Calculated properties

Sc3CuAs2Te2 (#115)
functional: SevenNet-l3i5 (machine-learned potential)
volume per atom: 30 Å^3/atom

Rb4SnGe3Sb2Bi2 (#8)
functional: HSE06
formation energy referenced to the P3m1 phases of Rb2Sn2SbBi and Rb2Ge2SbBi: 9.894 meV per atom